Relaxed structures from a DFT study of the aqueous equilibrium [Au(C2H5NO2)(OH)(H2O)2]²⁺ ⇌ [Au(C2H4NO2)(OH)(H2O)]⁺ + H2O + H⁺; ligand, in any protonation state: glycinate

They can include metastable forms and fragments. Learned potentials proposed many of the starting structures.

A dissolved species (1 Au, 2 C, 7 H, 1 N and 4 O atoms, charge +1, singlet), relaxed in B3LYP-D4 in a continuum of water:
15
pbc="F F F"
Au 0.166 0.836 -0.365
N -0.658 -0.28 1.096
C -0.133 -1.673 1.023
C 0.387 -1.995 -0.371
O 0.619 -0.963 -1.158
O 0.616 -3.138 -0.726
H -0.463 0.152 2.009
H -1.678 -0.257 0.958
H -0.919 -2.38 1.317
H 0.712 -1.764 1.72
O -0.223 2.579 0.462
O 1.084 1.886 -1.887
H -1.187 2.638 0.579
H 0.875 1.535 -2.774
H 0.802 2.823 -1.882

A dissolved species (1 Au, 2 C, 9 H, 1 N and 5 O atoms, charge +1, singlet), relaxed in B3LYP-D4 in a continuum of water:
18
pbc="F F F"
Au 0.8 -0.236 1.274
N 0.158 1.171 -0.125
C -0.12 0.718 -1.501
C -1.385 -0.103 -1.616
O -1.715 -0.495 -2.835
O -2.104 -0.403 -0.677
H -0.657 1.67 0.257
H 0.916 1.864 -0.169
H 0.729 0.127 -1.875
H -0.228 1.597 -2.158
O 2.63 0.256 0.8
O 1.459 -1.597 2.545
O -1.163 -0.675 1.775
H -1.088 -0.199 -3.521
H 3.195 -0.313 1.353
H 1.502 -1.162 3.414
H -1.235 -1.582 2.129
H -1.696 -0.638 0.931

A dissolved species (1 Au, 2 C, 7 H, 1 N and 4 O atoms, charge +1, singlet), relaxed in B3LYP-D4 in a continuum of water:
15
pbc="F F F"
Au 0.352 0.879 -0.014
N -0.182 -0.737 -1.091
C -0.545 -1.856 -0.176
C 0.088 -1.676 1.197
O 0.534 -0.468 1.477
O 0.14 -2.584 2.009
H -0.957 -0.496 -1.721
H 0.625 -0.984 -1.681
H -1.636 -1.855 -0.039
H -0.241 -2.812 -0.621
O 0.244 2.156 -1.507
O 0.972 2.459 1.16
H -0.69 2.206 -1.777
H 0.557 2.458 2.045
H 0.739 3.312 0.741

A dissolved species (1 Au, 2 C, 7 H, 1 N and 4 O atoms, charge +1, singlet), relaxed in B3LYP-D4 in a continuum of water:
15
pbc="F F F"
Au -0.875 0.468 0.091
N 1.109 0.248 -0.436
C 1.61 -1.051 0.08
C 0.72 -1.59 1.186
O -0.478 -1.027 1.315
O 1.042 -2.513 1.906
H 1.628 1.033 -0.024
H 1.223 0.313 -1.454
H 2.64 -0.951 0.444
H 1.595 -1.79 -0.735
O -2.758 0.641 0.653
O -1.269 2.071 -1.144
H -1.031 1.9 -2.077
H -2.931 -0.034 1.33
H -2.224 2.283 -1.137

A dissolved species with 12 outer waters (1 Au, 2 C, 31 H, 1 N and 16 O atoms, charge +1, singlet), relaxed in B3LYP-D4 in a continuum of water:
51
pbc="F F F"
Au 0.818 -0.332 0.757
N -0.324 -1.02 2.276
C -0.581 -2.476 2.122
C -0.027 -3.029 0.823
O 0.702 -2.216 0.097
O -0.227 -4.182 0.459
H 0.153 -0.827 3.189
H -1.228 -0.489 2.233
H -1.663 -2.668 2.16
H -0.104 -3.022 2.949
O 0.93 1.507 1.48
O 1.983 0.191 -0.84
H 0.034 1.915 1.36
H 1.825 -0.463 -1.62
H 1.776 1.112 -1.2
O -1.193 1.948 -1.819
H -1.711 2.609 -2.304
H -0.257 2.272 -1.838
O -2.777 0.246 1.817
H -2.789 -0.141 0.91
H -2.464 1.161 1.649
O 2.297 3.641 0.525
H 1.912 2.821 0.927
H 3.255 3.564 0.649
O -2.485 -0.454 -0.82
H -2.001 0.32 -1.165
H -2.274 -1.188 -1.443
O 2.018 1.74 3.94
H 1.588 1.7 3.047
H 1.635 2.518 4.374
O 1.446 2.588 -1.776
H 1.813 3.14 -1.033
H 1.924 2.84 -2.581
O 0.355 -3.886 -2.339
H 0.249 -4.161 -1.403
H 0.479 -4.701 -2.848
O -1.53 2.572 0.906
H -1.683 3.521 1.025
H -1.502 2.421 -0.068
O 1.553 -1.35 -2.853
H 1.213 -2.244 -2.631
H 0.796 -0.889 -3.286
O -1.901 -2.289 -2.819
H -1.509 -1.548 -3.329
H -1.147 -2.9 -2.662
O 1.013 -0.663 4.713
H 1.39 0.242 4.564
H 0.406 -0.567 5.463
O -0.645 -0.003 -3.834
H -0.666 0.412 -4.71
H -0.876 0.704 -3.191
